crystal & symmetry & case & theory & remark & surface energy γ [J/m2] \\
\hline
inverse spinel nickel gallate & Imma & (001) facet & r²SCAN+U & may be polar & 1.91 \\